Calculations on P on C's site next to a vacancy of C in 4H-SiC (P63mc) (on the hexagonal site of C and the quasi-cubic site of C, net spin 1 μB at charge +2 and 0 μB at charge +1, in a metastable form at charge +2) with HSE (remark: such values missed their lab check) yield an E_rel (q = +2, from the q = +1 geometry) of 0.60 eV, a Huang–Rhys factor S for relaxation in charge state +2 from the geometry of charge state +1 of 14, a ħΩ (charge +2, +2/+1 configuration coordinate) of 38 meV, an E_rel (q = +1, from the q = +2 geometry) of 0.59 eV, a Huang–Rhys factor S for relaxation in charge state +1 from the geometry of charge state +2 of 13 and a ħΩ (charge +1, +2/+1 configuration coordinate) of 40 meV.
Calculations on interstitial W in monoclinic HfO2 (P21/c) (net spin 1 μB at charge +3 and 0 μB at charge +2) with HSE (remark: such values missed their lab check) yield an E_rel (q = +3, from the q = +2 geometry) of 0.87 eV, a Huang–Rhys factor S for relaxation in charge state +3 from the geometry of charge state +2 of 25, a ħΩ (charge +3, +3/+2 configuration coordinate) of 28 meV, an E_rel (q = +2, from the q = +3 geometry) of 0.84 eV, a Huang–Rhys factor S for relaxation in charge state +2 from the geometry of charge state +3 of 24 and a ħΩ (charge +2, +3/+2 configuration coordinate) of 27 meV.
With r²SCAN, we obtain for Sc at the Mg position (Sc_Mg) in magnesium monoxide (MgO) (overall spin moment 0 μB when the defect charge is +1, 1 μB when it is 0) (remark: from an extrapolated curve; such values missed their lab check) an E_rel (q = 0, from the q = +1 geometry) of 1.10 eV and a Huang–Rhys factor S for relaxation in charge state 0 from the geometry of charge state +1 of 15.
Calculations on a H interstitial (H_i) in theta-aluminum(III) oxide (overall spin moment 0 μB when the defect charge is +1, 1 μB when it is 0) with HSE (remark: one charge is never the lowest (negative U); such values missed their lab check) yield an E_rel (q = +1, from the q = 0 geometry) of 4.19 eV, a Huang–Rhys factor S for relaxation in charge state +1 from the geometry of charge state 0 of 32, a ħΩ (charge +1, +1/0 configuration coordinate) of 134 meV and a ħΩ (charge 0, +1/0 configuration coordinate) of 73 meV.